formula; space group; system; method; remark; top zone-centre optical mode [1/cm]
potassium iridium oxide KIrO₂; P6₃/mmc; -; PET-OMAD-S (machine-learned potential); without LO-TO splitting; 531
intermetallic CaZr₂Ir₂; I4/mmm; -; GGA-PBEsol; without LO-TO splitting; 238
intermetallic MnNiCu₂; I4/mmm; -; GGA-PBEsol; without LO-TO splitting; 277
ordered Ga₀.₅Al₀.₅N; P4/nmm; -; r²SCAN; without LO-TO splitting; 752
Ag2Se; P212121; -; GGA-PBEsol; without LO-TO splitting; 186
intermetallic TaMoRuPt; Pmmm; -; PET-OMAD-S (machine-learned potential); without LO-TO splitting; 225
In₃SbS₂; Immm; at a pressure of 0.5 GPa; r²SCAN; without LO-TO splitting; 193
ordered Sc₀.₄In₀.₄Al₀.₂N; R3̄m; -; SOGGA; without LO-TO splitting; 662